Computed values

Q: What does PBEsol give for LaHfAs2 [R-3m]?
A: The V/N is 23.1 Å3/atom.

Task: estimate the HSE06 result for Rh2PdAl3 [P4/mmm].
Answer: near-Fermi-level density of states (DOS, window half-width ≈ 0.2 eV) 0.228 states/eV per atom

Task: estimate the rMS-RPBEl result for ScHf3Zr2 [P-62m].
Answer: V/N 22.8 Å3/atom

Task: estimate the PET-OMat-S (machine-learned potential) result for Cs2ScCl5 [P4/mmm].
Answer: V/N 37.5 Å3/atom

Task: estimate the LDA result for Sc2HfIn3 [P4/mmm].
Answer: V/N 20.4 Å3/atom

Q: What does r²SCAN give for ordered Ga0.8Al0.2P0.8As0.2 [Imm2] (biaxially strained by +1.6% in the (010) plane, cell otherwise fixed)?
A: The strain energy is 6.765 meV per atom and the average in-plane stress (tensile positive) is 3.148 GPa.

Q: What does LDA (VWN) give for ScCu3AuSn [R3m] (remark: doubtful: it includes the strain energy of another functional's geometry)?
A: The mixing energy relative to ScCu4Sn and ScAu4Sn in the F-43m structure is -30.02 meV per atom.

Task: estimate the r2SCAN+D3(BJ) result for CaZnO2 [P3_121].
Answer: V/N 13.6 Å3/atom

Q: What does HSE06 give for kesterite Cu2ZnSnS4 (-1.5% strain applied along the [001] axis)?
A: The calculated band gap is 1.29 eV.

Q: What does HSE06 give for La4Pd3O8 [I4/mmm] (-0.8% (001) biaxial strain)?
A: The V/N is 14.4 Å3/atom.

Q: What does rev-vdW-DF2 give for YCu3Ge [P4mm]?
A: The V/N is 16.6 Å3/atom.

Q: What does MEAM (force field) give for FeSi-type PdAl (biaxially strained by +2% in the (001) plane, cell otherwise fixed)?
A: The lowest zone-centre optic mode frequency (negative when imaginary) is 82.90 1/cm.

Task: estimate the PBEsol result for Ga2Te5 [I4/m] ([001], [110] shear strain component = +1.2%).
Answer: strain energy 0.238 meV per atom and tangential stress 0.210 GPa

Q: What does rVV10 give for Hf2TiTe6 [R-3]?
A: The lowest zone-centre optic mode frequency (negative when imaginary) is 56.79 1/cm.

Task: estimate the PET-OMAD-S (machine-learned potential) result for InB2N2P [I-4m2].
Answer: V/N 10.6 Å3/atom

Task: estimate the r2SCAN+rVV10 result for Sc8CoIr [P-1].
Answer: V/N 21.1 Å3/atom

Q: What does r²SCAN give for Ba3MoO6 [C2/m]?
A: The V/N is 16.9 Å3/atom.

Q: What does PET-OMat-S (machine-learned potential) give for CoNiIn2 [P4/mmm]?
A: The G_VRH is 38.42 GPa, the Young's modulus (Voigt–Reuss–Hill average) is 103.7 GPa, the single-crystal elastic constant C11 is 138.5 GPa, the single-crystal elastic constant C12 is 101.8 GPa, the single-crystal elastic constant C13 is 103.6 GPa and the single-crystal elastic constant C33 is 140.4 GPa.

Task: estimate the HSE06 result for GaGeIO6 [P312] (in the GaPbIO6 lattice).
Answer: calculated band gap 3.08 eV

Q: What does r2SCAN+D3(BJ) give for Hf3S3Se2Te [P3m1] (+2.25% (0001) biaxial strain)?
A: The cell parameter a is 3.804 angstrom, the c-axis lattice parameter is 18.28 angstrom, the ρ_calc is 6.649 g/cm3, the average nearest-neighbor distance is 2.639 angstrom, the shortest Se–X distance (X in the first shell) is 2.679 angstrom and the largest Se–ligand distance in the first coordination shell is 2.681 angstrom.

Task: estimate the MACE-MPA-0 (machine-learned potential) result for NaO2Cl [C2/c] (-0.5% strain applied along the [001] axis).
Answer: V/N 15.9 Å3/atom

Q: What does SevenNet-0 (machine-learned potential) give for ordered Ca2SnSe0.5S3.5 [Pm]?
A: The B_0 is 45 GPa.

Task: estimate the PBEsol result for AgNi3AuSn [R3m].
Answer: V/N 14.6 Å3/atom

Task: estimate the MS1 result for WN2 [Fd-3m].
Answer: calculated lowest direct bandgap 0.779 eV

Task: estimate the PET-OMAD-S (machine-learned potential) result for In2GaN2As [P3m1] (remark: without LO-TO splitting).
Answer: highest phonon wavenumber at q = 0 (without LO–TO splitting) 515 1/cm

Q: What does PBEsol give for BaAu2O2 [I4_1/amd]?
A: The m_e* is 0.31 m0.

Q: What does PBEsol give for V3Co4Zn [R-3m]?
A: The V/N is 11.5 Å3/atom.

Q: What does r²SCAN give for KLiS [P6_3/mmc]?
A: The V/N is 22.7 Å3/atom.

Q: What does PET-OMAD-S (machine-learned potential) give for MgHg3S2Te2 [Amm2]?
A: The V/N is 29.2 Å3/atom.

Q: What does r²SCAN give for GaAl2P3 [I-4m2] (at 0.5 GPa)?
A: The calculated band gap is 1.89 eV.

Task: estimate the r2SCAN+D3(BJ) result for ZrPtSe2Te2 [P3m1] (-0.75% strain applied along the [11-20] axis).
Answer: V/N 25.6 Å3/atom

Q: What does PBEsol+DMFT give for Mn2Fe2HfZrSi4 [C222] (+5.4% shear strain between [010] and [001])?
A: The calculated band gap is 0.00 eV.